[r2SCAN+rVV10] TaFeSr2O6 (Fm-3m) (remark: not the ground state): largest spin moment on one atom = 4.072 μB
[vdW-DF-cx] NiSrF4, film with its surfaces parallel to the (010) planes, about 7 Å thick (on the ordered crystal's own axes), with Cl for the outermost F: largest spin moment on one atom = 1.625 μB
[MS-B86bl] BiMoF6 (R-3): largest spin moment on one atom = 2.591 μB
[r²SCAN] Sn2PtFeNb2 (Fdd2), Tl atom occupying a Sn lattice site (Tl_Sn), 1 in 8: largest spin moment on one atom = 1.433 μB
[r2SCAN+D3(BJ)-ATM] NaSrVF6 (P312): largest spin moment on one atom = 1.649 μB
[HSE03] BiAgCuO4 (P-1): largest spin moment on one atom = 0.671 μB
[r²SCAN] Cu2Pt9Co (P4/mmm), neutral Pt monovacancy (V_Pt) (site 3 of 4), 48-atom cell: largest spin moment on one atom = 2.322 μB
[EV93] Ga2MnWO8 (Cmmm), (100) surface, 9.5 Å film: largest spin moment on one atom = 3.594 μB